When LuBiO₄ (space group I4₁/a, No. 88) is calculated with HSE06+D3, the theoretical least direct gap is 2.60 eV, the density is 10.02 g/cm³ and the energy above competing phases is 7 meV/atom.
When NaLiBe₂N₂ (space group P2/c, No. 13) is calculated with r2SCAN+rVV10, the bulk modulus is 37 GPa.